Computed values

Formula & Space group & Theory & Result & experiment \\
\hline
MoS$_{2}$ (molybdenum(IV) sulfide) & P$\bar{6}$2c & rev-vdW-DF2 & crystal density 4.75 g/cm^3; energy relative to competing phases 13 meV per atom & MoS2 (hexagonal, molybdenite, P63/mmc): density = 5.06 g/cm³ (288 K) \\
Na8SnGe7O12 & R3 & r²SCAN & shear elastic modulus 27 GPa; Young's modulus (Y) 67 GPa & - \\